DFT results

Crystal; Symmetry; System; Functional; Remark; Result
4H-SiC; P63mc; Er on Si's site, 4H polytype, quasi-cubic (k) Si site, charge +1, 2 unpaired electrons, no free-carrier scattering, 1e20 defects/cm³, averaged over directions; r2SCAN + T-matrix and Boltzmann transport; "this method missed its lab check on dopants that give free carriers; leaves out scattering by the defect's spin or reorientation; rough, as its electronic state depends on the k-points; sensitive to a small gap between the defect's levels"; lattice thermal conductivity at 300 K with defect scattering from the mass difference only 147 W/mK
IGZO; #160; gold substituting for indium, charge-neutral defect, ordered configuration, averaged over crystal directions; PBEsol (partly with r2SCAN force constants) + T-matrix and Boltzmann transport; "the same calculation in r2SCAN missed its lab check; the real, disordered material conducts heat much less well"; "lattice contribution to the thermal conductivity at 300 K with 1 × 10¹⁷ defects per cm³ 22.7 W/mK; lattice thermal conductivity (LTC) with 1 × 10^18 defects/cm^3 at T = 300 K 22.7 W/mK; lattice thermal conductivity at 300 K for a defect concentration of 1 × 10¹⁹ cm⁻³ 22.3 W/mK; lattice thermal conductivity (LTC) with 1 × 10^20 defects/cm^3 at T = 300 K 19.4 W/mK; lattice thermal conductivity at 300 K for a defect concentration of 1 × 10²¹ cm⁻³ 11.4 W/mK"